{"compound": "Sn2HgSeTe2", "space_group": "C2", "method": "DFT (PBEsol)", "cell volume per atom [A^3/atom]": 28.1}
{"compound": "RuTi₂", "space_group": "I4/mmm, #139", "method": "DFT (r2SCAN)", "cell parameter a [angstrom]": 3.074, "c [angstrom]": 9.635, "volumetric mass density [g/cm3]": 7.180, "mean nearest-neighbour distance [angstrom]": 2.643, "shortest interatomic contact [angstrom]": 2.643}
{"compound": "InZr₄SiC₂(112̄0) surface", "space_group": "P6̄m2, #187", "system": "8.3 Å thick film", "method": "TM", "remark": "doubtful: it includes the strain energy of another functional's geometry", "surface energy [J/m^2]": 2.21}
{"compound": "HfY₅P₆(0 1 0) surface", "space_group": "C2/m, #12", "system": "17.6 Å thick film", "method": "TM", "electronic density of states near the Fermi level (within about 0.2 eV) [states/eV per atom]": 0.191}
{"compound": "SnHfS₄", "space_group": "C2/m, #12", "system": "neutral interstitial S, 36-atom host supercell", "method": "HSE06+D3(BJ)", "theoretical largest energy gap near the Fermi level [eV]": 1.435, "theoretical electronic gap between occupied and empty levels [eV]": 1.435}
{"compound": "Sn₂HfSe₆", "space_group": "P3̄m1, #164", "system": "neutral Se-site vacancy (site 1 of 3), 36-atom host supercell", "method": "HSE06+D3(BJ)", "remark": "doubtful: the moment doesn't fit the electron count, so bands are partly filled on this k-mesh", "theoretical largest energy gap near the Fermi level [eV]": 0.405, "theoretical electronic gap between occupied and empty levels [eV]": 0.000, "net magnetic moment of the simulation cell (spin only) [μB]": 1.5, "largest on-site spin moment [μB]": 0.201}
{"compound": "PtHf₄S₁₀", "space_group": "C2/m, #12", "system": "sheet, number of layers: 1", "method": "SCAN+rVV10", "electron affinity χ [eV]": 4.99}
{"compound": "Al₄GaIr₅", "space_group": "P4/mmm, #123", "system": "neutral Al-site vacancy (site 2 of 2), 40-atom supercell, elemental reference states", "method": "DFT (PBEsol)", "remark": "doubtful", "formation enthalpy [eV]": 1.87}
{"compound": "LiO₂(0 0 1) surface", "space_group": "Pa3̄, #205", "system": "9.6 Å thick film", "method": "r2SCAN+rVV10", "remark": "doubtful: the cells may be in different spin or electronic states, so their differences needn't come from the stated change", "theoretical band gap E_g [eV]": 0.38}
{"compound": "SrRu2O6", "space_group": "P-31m", "system": "Mn substituting for Ru, 1 in 6", "method": "DFT (r2SCAN)", "cell parameter a [angstrom]": 5.163, "c [angstrom]": 5.281, "average distance from the dopant site to its 6 nearest neighbors [angstrom]": 1.885, "lattice volume change on a per-atom basis [%]": -0.446}
{"compound": "Ca3La2", "space_group": "R-3m", "system": "neutral La vacancy, 35-atom cell", "method": "TM", "electronic density of states near the Fermi level (within about 0.4 eV) [states/eV per atom]": 1.397}
{"compound": "Y4CN", "space_group": "Imma", "system": "(110) surface, 5.0 Å film", "method": "DFT (PBEsol)", "surface energy [J/m^2]": 1.00}